Computed values

With DFT (PBEsol), we obtain for a neutral Nb vacancy defect (Vac_Nb) in ordered Hf0.5Zr0.5NbO4 (Pmm2) (24 atoms per supercell) a mean radial shift ⟨Δr⟩ of the defect's first neighbours (negative if inward) of 0.240 Å and a maximum change in position of a host atom of 0.533 Å.

Calculations on a two-dimensional crystal of Sb2SSeTe (R3m) (1-layer-thick film) with HSE06@PBE yield a calculated minimum direct band gap of 1.402 eV.

With DFT (PBEsol), we obtain for a neutral In-on-P antisite in In2PAs (P3m1) (36-atom cell, from the pure elements) (remark: doubtful) an energy of formation of 2.24 eV.

With PET-OMat-S (machine-learned potential), we obtain for Zn2NiMn (P4/mmm) a bulk elastic modulus of 117 GPa.

Calculations on the (010) surface plane of ordered Hf0.5Ti0.5Si (Pmc21) (slab thickness = 10.2 Å) with PET-OMat-S (machine-learned potential) yield a surface energy γ of 2.24 J/m^2.

Calculations on TiP (P63/mmc) with DFT-LDA yield a density of states N(E) averaged over approximately EF ± 0.2 eV of 0.355 states/eV per atom.

With SevenNet-l3i5 (machine-learned potential), we obtain for GaAuMg2Li4 (R3m) a formation enthalpy of -0.34 eV atom⁻¹.

Calculations on Cd on the Cu site (Cd_Cu) in CuAu3 (P4/mmm) (site fraction 1/8) with PBE+D3(BJ) yield a density of states N(E) averaged over approximately EF ± 0.4 eV of 0.288 states/eV per atom.